formula, space group, system, functional, remark, result
tetragonal RuZr4B2As, I4/mcm, -, r²SCAN, the magnetic order is undecided, net magnetic moment μ 0.00 μB per atom
orthorhombic barium metaborate, Pnnm, -, r²SCAN, -, net magnetic moment μ 0.00 μB per atom
trigonal Cu2CaTeBr2, P-3m1, -, HSEsol, -, crystallographic density Dx 4.60 g/cc; decomposition energy (negative if stable) 90 meV atom⁻¹
trigonal ZnBaOTe, P3m1, -, HSEsol, -, average volume per atom 24.9 Å³ per atom
monoclinic SrY2TiO6 (strontium yttrium titanium oxide), P2_1, -, r²SCAN, -, crystallographic density Dx 5.22 g/cc; decomposition energy (negative if stable) 78 meV atom⁻¹; cohesion energy 6.76 eV per atom
tetragonal Cr2Os3O10 (chromium osmium oxide), P4_2/mnm, -, r2SCAN+U, -, compression modulus 247 GPa
tetragonal Ba5Ge2Bi, I4/mcm, -, r²SCAN, -, computed electronic band gap 0.00 eV
antiperovskite BiSr3N, -, -, GGA-PBE, -, crystallographic density Dx 5.58 g/cc; decomposition energy (negative if stable) -152 meV atom⁻¹; cohesion energy 3.40 eV per atom
La4O4Br3Cl, Amm2, -, HSE06, -, computed electronic band gap 5.43 eV
zinc-blende BePo, F-43m, -, HSE06, -, net magnetic moment μ 0.00 μB per atom
monoclinic CrO5As, Cc, element: Li, r2SCAN+U, -, average lithium insertion voltage 3.44 V; Li intercalation capacity 125 mAh/g
Sr2TmNbO6, P21/c, -, GGA-PBE, -, average volume per atom 14.1 Å³ per atom
monoclinic Cs2SnTe3 (cesium tin telluride), C2/m, -, r²SCAN, -, average volume per atom 49.5 Å³ per atom
hexagonal U3Ir3Zn3H2 (uranium iridium zinc hydride), P-62m, -, r²SCAN, -, E_f -0.42 eV per atom
defect chalcopyrite zinc selenogallate, -, -, HSEsol, -, net magnetic moment μ 0.00 μB per atom
hexagonal Ti2Ta3Ir3 intermetallic, P6_3/mcm, -, r²SCAN, -, net magnetic moment μ 0.00 μB per atom